Simulation summary

hybrid DFT (HSE06) run on YRh2PdGa4 in R-3m, no. 166, neutral Pd-site vacancy, 32-atom cell finished: density of states within about 0.4 eV of the Fermi level = 0.377 states/eV per atom
DFT (PBEsol) run on Pd5HgAs in P4/mmm, neutral Hg interstitial, 28-atom cell finished: density of states within about 0.4 eV of the Fermi level = 0.320 states/eV per atom
optB88-vdW run on Ca2MnPd9 in P4/mmm, neutral Pd vacancy (site 3 of 4), 24-atom cell finished: density of states within about 0.4 eV of the Fermi level = 0.738 states/eV per atom, spin polarisation near the Fermi level = -2.32 %, net spin moment of the cell = 9.258 μB, largest spin moment on one atom = 3.863 μB
hybrid DFT (HSE06) run on LaNi8P2 in C2/m, no. 12 finished: density of states within about 0.4 eV of the Fermi level = 0.429 states/eV per atom
TM run on Zr3NbSe8 in R-3m, no. 166 finished: density of states within about 0.4 eV of the Fermi level = 0.349 states/eV per atom
DFT-LDA run on Hf3S2Te4 in P3m1, no. 156 (remark: doubtful) finished: density of states within about 0.4 eV of the Fermi level = 0.250 states/eV per atom
DFT-LDA run on Hf6TiN7 in R-3m, O substituting for N (site 2 of 4), 14.3% O finished: density of states within about 0.4 eV of the Fermi level = 0.343 states/eV per atom
HISS run on Sc3FeSi3 in C2/m, no. 12, Sc-site Hf (10-fold site), 1 in 18 finished: density of states within about 0.4 eV of the Fermi level = 0.369 states/eV per atom
HSEsol run on Y6In5Ga in C2/m, no. 12, neutral Y-site vacancy (next to 1 Ga, 7 In and 6 Y), 36-atom cell finished: density of states within about 0.4 eV of the Fermi level = 0.460 states/eV per atom
DFT (PBEsol) run on Ni2CuAl3 in P21/m, no. 11, neutral antisite Al on the Ni sublattice (site 1 of 2), 24-atom cell finished: density of states within about 0.4 eV of the Fermi level = 0.251 states/eV per atom
DFT (r2SCAN) run on SrRh6SiAs3 in P-6m2, no. 187, neutral As interstitial, 33-atom cell finished: density of states within about 0.4 eV of the Fermi level = 0.429 states/eV per atom
AM05 run on SrCaNb2O6 in I-42m, Bi substituting for Ca, 1 in 4 finished: density of states within about 0.4 eV of the Fermi level = 0.334 states/eV per atom
DFT (PBEsol) run on Sn2Si5C2Ge5 in P1, no. 1, neutral antisite Ge on the Sn sublattice (next to 4 Ge), 28-atom cell finished: density of states within about 0.4 eV of the Fermi level = 0.128 states/eV per atom
DFT-LDA run on In12GaSn3 in P4/mmm, no. 123 (remark: doubtful) finished: density of states within about 0.4 eV of the Fermi level = 0.503 states/eV per atom
DFT (r2SCAN) run on MgRh2In in Fm-3m, no. 225, Mg-site Ag, 12.5% Ag finished: density of states within about 0.4 eV of the Fermi level = 0.382 states/eV per atom
DFT (r2SCAN) run on SrCaGaSi in Amm2, no. 38, Ca-site W, 1 in 7 finished: density of states within about 0.4 eV of the Fermi level = 0.484 states/eV per atom
MS-B86bl run on Mn2AlB2 MAB phase in Cmmm, no. 65, Mn-site Pd, 1 in 10 finished: density of states within about 0.4 eV of the Fermi level = 0.375 states/eV per atom, spin polarisation near the Fermi level = 20.49 %, net spin moment of the cell = 2.438 μB, largest spin moment on one atom = 1.085 μB
DFT (PBEsol) run on GeSiC in P1, neutral Si-on-Ge antisite (site 1 of 4), 48-atom cell finished: density of states within about 0.4 eV of the Fermi level = 0.150 states/eV per atom
DFT (r2SCAN) run on Hf2PdNiSi4 in Pm, no. 6, neutral antisite Ni on the Pd sublattice, 32-atom cell finished: density of states within about 0.4 eV of the Fermi level = 0.453 states/eV per atom
LAK run on CuRhAl3 in P3m1 finished: density of states within about 0.4 eV of the Fermi level = 0.220 states/eV per atom
TM run on VMoS2TeSe in Pm, no. 6 finished: density of states within about 0.4 eV of the Fermi level = 0.275 states/eV per atom, spin polarisation near the Fermi level = -35.65 %, largest spin moment on one atom = 0.818 μB
DFT (PBEsol) run on Ca5InGa2 in I4/mcm, no. 140, Ga-site Zn, 25% Zn finished: density of states within about 0.4 eV of the Fermi level = 0.873 states/eV per atom
optB88-vdW run on Pd4Cu3In2 in C2/m, neutral Cu-on-In antisite, 36-atom cell finished: density of states within about 0.4 eV of the Fermi level = 0.380 states/eV per atom
DFT (PBEsol) run on WNi7 in P-6m2, no. 187, Ni-site Co (site 3 of 3), 1 in 21 finished: density of states within about 0.4 eV of the Fermi level = 1.341 states/eV per atom
DFT (r2SCAN) run on Sn2Ge5 in P-1, no. 2, Ge-site Sb (site 2 of 5), 1 in 20 finished: density of states within about 0.4 eV of the Fermi level = 0.161 states/eV per atom
DFT (PBEsol) run on TaFeCo4 in F-43m, no. 216 finished: density of states within about 0.4 eV of the Fermi level = 1.276 states/eV per atom, spin polarisation near the Fermi level = -53.24 %, largest spin moment on one atom = 2.596 μB
DFT (r2SCAN) run on SrCu7O12 in Im-3, Zn substituting for Cu (4-fold site), 1 in 14 finished: density of states within about 0.4 eV of the Fermi level = 0.419 states/eV per atom
DFT (PBEsol) run on La4PoTe3 in Pm-3m, no. 221, Po-site Bi, 1 in 4 finished: density of states within about 0.4 eV of the Fermi level = 0.689 states/eV per atom
DFT-LDA run on MnFeBr4 in R-3m, no. 166 finished: density of states within about 0.4 eV of the Fermi level = 0.569 states/eV per atom, spin polarisation near the Fermi level = -97.73 %, largest spin moment on one atom = 4.473 μB
DFT (PBEsol) run on Sr4Au5Ge3 in Cm (remark: doubtful: the average over energy may be far from the value at the Fermi level itself, and can even change the other way) finished: density of states within about 0.4 eV of the Fermi level = 0.343 states/eV per atom
OFR2 run on Ti3Si in Cmcm, no. 63, Si-site Al, 1 in 8 finished: density of states within about 0.4 eV of the Fermi level = 0.962 states/eV per atom
DFT (r2SCAN) run on Ca2HfZrSb4 in P2/m, neutral Ca vacancy (site 1 of 2), 32-atom cell finished: density of states within about 0.4 eV of the Fermi level = 0.246 states/eV per atom